DFT results

With r2SCAN+rVV10, we obtain for francium magnesium bismuth antimonide (FrMg4Bi2Sb) (P4/mmm) a hull distance of 0.0 meV atom⁻¹, a crystallographic density Dx of 5.43 g/cm^3 and a formation energy with SOC of -0.520 eV atom⁻¹.